compound  symmetry  case  theory  volume [Å³/atom]
MnFe2CoNi2  P2/m  +0.8% uniaxial strain along [010]  DFT (PBE)  12